TaMoS<sub>4</sub>, neutral Ta on the Mo site in a sheet, 36-atom simulation cell by optB88-vdW => electron work function 6.1 eV
WMo(010) slab in Cmmm, #65, d<sub>slab</sub> = 11.1 Å by PBE => electron work function 4.8 eV